With r2SCAN, we obtain for Ag$_3$Ba$_2$GeIn$_3$Li (#115) an electronic density of states near the Fermi level (within about 0.4 eV) of 0.593 states/eV per atom.